First-principles data

optB88-vdW//rev-vdW-DF2 run on surface reaction TaNF4(a) → TaNF3(a) + F(a) on the N termination of ε-TaN(10-11) (remark: the same calculation in rev-vdW-DF2 missed its lab check) finished: E_a from the adsorbed reactant = 0.24 eV
LAK ΔSCF on r²SCAN geometries run on amorphous indium gallium zinc oxide with an atomic ratio of In:Ga:Zn = 2:2:1, In atom (with a share of the trapped electrons; neighbours O at 2.15, 2.21, 2.23, 2.24 and 2.30 Å; nearest metal In at 2.90 Å; 4.12 Å from the defect) at interstitial H (charge -1; as a hydroxyl; nearest metals In at 2.6 Å, In at 2.6 Å, In at 2.7 Å, Ga at 2.8 Å and In at 2.8 Å) (remark: not checked against measurements; a learned potential made the glass; it may ionize in a larger cell; metals trap two of the electrons, and in HSE06 such forms are almost never as stable as charge +1; without the cell's charged background, about 0.2 eV higher per unit of positive charge) finished: In 3d BE shift vs. mean In BE of the defect-free film = -0.61 eV